Q: What does rev-vdW-DF2 give for CH3C(C)(CH3)NH2* dissociation into CH3C(C)CH3* and NH2* on W(110)?
A: The d(C–N) at the transition state for the bond being cleaved is 1.96 Å, the modulus of the imaginary harmonic frequency of the transition structure on a rigid slab is 453 cm^-1, the net Bader charge of the adsorbate at the transition state is -1.07 e and the zero-point energy correction to the forward activation energy is -0.11 eV.